Task: estimate the DFT-HSE06 result for a nitrogen–vacancy defect pair (N_{As}–V_{As}) in cubic gallium arsenide (charge 0, spin 1/2, about C1 symmetry, nucleus: As with 4 Ga at 2.43 to 2.56 Å, 2.56 Å from the atom with the most spin) (remark: this charge is never the stable one; the isotropic part lacks core polarization; in a test radical the isotropic part was over 25% off the all-electron value).
Answer: principal HFCC A(⁷⁵As), smallest in magnitude 144 MHz, ⁷⁵As A-tensor principal value (second largest in magnitude) 147 MHz and ⁷⁵As hyperfine principal component Azz (largest in magnitude) 209 MHz

Task: estimate the DFT-HSE06 result for an arsenic–oxygen defect pair (As_{Si}–Oᵢ) in α-quartz silica (charge 0, spin 1/2, about C1 symmetry, nucleus: As with 5 O at 1.71 to 1.78 Å, part of the defect, 1.72 Å from the atom with the most spin) (remark: the isotropic part lacks core polarization; in a test radical the isotropic part was over 25% off the all-electron value).
Answer: principal HFCC A(⁷⁵As), smallest in magnitude -144 MHz, ⁷⁵As A-tensor principal value (second largest in magnitude) -146 MHz and ⁷⁵As hyperfine principal component Azz (largest in magnitude) -154 MHz